| crystal | space group | theory | volume [Å³/atom] |
|---|---|---|---|
| La3Mg7Cu4 | No. 12 | r²SCAN | 22 |